Computed values

1. a-SiO2 (4.1 OH/nm²), reaction O-H* + Ru(tmm)(CO)3 → O-Ru(CO)3(tmm·H)* (Ru(tmm)(CO)3 = tricarbonyl(trimethylenemethane)ruthenium) at a full inhibitor layer of (tert-butyl)(dimethylamino)dimethylsilane (bound by SiMe2(tBu)(NMe2) + H* → SiC6H15* + C2H7N; 2.1 per nm²), less one molecule per cell,, in-plane cell area 1.45 nm², pressure of the gas 10 Pa: transition-state theory on rev-vdW-DF2//r²SCAN+rVV10 (remark: not checked against measurements; from a constrained structure, not a true saddle; one patch of a glass that a learned potential made; the slab has a lower form; with estimated vibrations) Arrhenius activation energy referenced to the adsorbed state at 250 °C 1.14 eV, log10 of the surface reaction rate constant relative to the adsorbed state, k in s⁻¹, T = 250 °C 0.9, common logarithm of the rate coefficient for the reverse process (per second) at 250 °C 4.9, log10 of the forward rate per site in s⁻¹ at 250 °C, ignoring the reverse reaction -8.2
2. am-InGaZnO4, O atom (bonded to 3 In and 1 Ga at 1.90 to 2.29 Å), melt-quench model no. 5, without defects: LAK on r²SCAN geometries (remark: such values missed their lab check; a learned potential made the glass) ¹⁷O C_Q -3.10 MHz